- BaPb2S3 in P-3m1: r2SCAN+rVV10 heavier-carrier mean m* 0.50 m_e
- SrP2 in P21/c: r²SCAN heavier-carrier mean m* 0.89 m_e
- BaAg2GeS4 in I-42m: r²SCAN heavier-carrier mean m* 0.59 m_e
- stibiotantalite (TaSbO4): r²SCAN heavier-carrier mean m* 2.97 m_e, heavier-to-lighter carrier mean effective mass ratio 2.08
- Sr3In2As4 in C2/c: r2SCAN+rVV10 heavier-carrier mean m* 0.32 m_e
- Na3SbSe3 in P213: r²SCAN heavier-carrier mean m* 5.60 m_e, heavier-to-lighter carrier mean effective mass ratio 3.66
- ZnP4 in P41212: r²SCAN heavier-carrier mean m* 1.49 m_e
- PbIn2S4 in Pnma: r²SCAN heavier-carrier mean m* 1.82 m_e
- TlNbO3 in Fd-3m: r²SCAN heavier-carrier mean m* 1.07 m_e
- Ba4Sb2O in I4mm: r²SCAN heavier-carrier mean m* 0.39 m_e
- Ca3GeSe4 in R3m: r2SCAN+rVV10 heavier-carrier mean m* 0.25 m_e
- CaWO4 in I41/a: r²SCAN heavier-carrier mean m* 3.73 m_e, heavier-to-lighter carrier mean effective mass ratio 1.17
- ordered AlSb0.2As0.8 in Imm2: r2SCAN+rVV10 heavier-carrier mean m* 0.35 m_e
- defect chalcopyrite HgIn2Se4: r²SCAN heavier-carrier mean m* 0.74 m_e
- ScIn(BO3)2 in R-3: r²SCAN heavier-carrier mean m* 1.73 m_e, heavier-to-lighter carrier mean effective mass ratio 2.30
- rhombohedral KNbO3 in R3m: r²SCAN heavier-carrier mean m* 2.02 m_e, heavier-to-lighter carrier mean effective mass ratio 1.97